First-principles data

SCAN+rVV10 gives SbAsS2F2 [Pmn21] a volume per atom of 17 Å^3/atom.
DFT (PBEsol) gives RuSiY [No. 187] an orientationally averaged ρλ figure of merit of 11.89 10⁻¹⁶ Ω m², a ρ0λ within the basal plane of 12.61 10⁻¹⁶ Ω m², a (ρλ)_c of 10.68 10⁻¹⁶ Ω m², a Poisson's ratio (Voigt–Reuss–Hill average) of 0.373, a polycrystalline longitudinal sound velocity of 4.584 km s⁻¹ and a vt (polycrystal) of 2.066 km s⁻¹.
GLLB-SC predicts that P4Pt4Zr3 [No. 121] has a calculated lowest direct band-gap energy E_dir of 0.926 eV.
DFT (PBEsol) gives BaLa3Zn2 [No. 99] a formation energy per atom of -0.1 eV/atom.
SCAN+rVV10 predicts that ordered K0.5Rb0.5GaTe2 [No. 97] has a hole effective mass mh* harmonically averaged over directions of 0.616 m₀ and a formation energy referenced to the I4/mcm phases of RbGaTe2 and KGaTe2 of 2.805 meV/atom.
r²SCAN+rVV10 predicts that O4PdRu [No. 65] has a volume per atom of 11 Å^3/atom.
r2SCAN meta-GGA predicts that elpasolite Cs2KScCl6 [Fm-3m] has a formation energy per atom of -2.4 eV/atom.
MACE-MPA-0+D3(BJ) (machine-learned potential) predicts that Ga2N4SnZn [No. 6] has a formation energy per atom of -0.3 eV/atom.
r2SCAN meta-GGA gives ordered Bi2AsSe1.5S0.5 [No. 8] a ⟨dNN⟩ for As of 2.433 Å.
SOGGA predicts that Ag3Al5 [No. 35] has a N(E) within ~0.2 eV of EF of 0.359 states/eV per atom.
r2SCAN meta-GGA gives AgMgSr2 [No. 38] an electrical resistivity at 300 K of 22 μΩ-cm.
rVV10 gives AuSbO4 [C2/c] a Debye temperature (elastic) of 227.7 K.
HSE06 hybrid DFT predicts that Cl2CuK [No. 166] (-1% biaxial strain in the (0001) plane) has a calculated lowest direct band-gap energy E_dir of 5.066 eV.
HSE06 hybrid DFT gives C4Ge2PbSn5 [No. 1] a volume per atom of 20 Å^3/atom.
DFT (PBEsol) predicts that PdRhIn2 [Fm-3m] has a N(E) within ~0.2 eV of EF of 0.535 states/eV per atom, a mean magnitude of the group velocity on the Fermi surface of 6.518 10⁵ m/s, an isotropically averaged Drude plasma energy of 6.518 eV and an orientationally averaged ρλ figure of merit of 8.808 10⁻¹⁶ Ω m².
vdW-DF3-opt1 predicts that NbSTe [No. 10] has a N(E) within ~0.4 eV of EF of 0.558 states/eV per atom and a formation energy referenced to the P-3m1 phases of NbTe2 and NbS2 of -6.562 meV/atom.